When the decomposition of adsorbed SiBrI3 to adsorbed SiI3 and adsorbed Br on the silicon-terminated (10-11) face of hexagonal MoSi2 is calculated with rev-vdW-DF2, the Br-Si bond length in the transition state (breaking bond) is 2.42 Å, the absolute value of the transition-state imaginary frequency, frozen slab is 63 cm-1, the net adsorbate charge at the transition state from Bader analysis is -0.20 e and the zero-point energy correction to the forward activation energy is -0.02 eV.